DFT results

r2SCAN+rVV10 predicts that RP-structured Ba₂ZrO₄ (I4/mmm phase, no external stress) (remark: not checked against measurements; functionals give different space groups) has an effective coordination number of Zr of 6, a largest displacement of Zr from its ideal site of 0.00 Å and a largest displacement of O from its ideal site of 0.04 Å.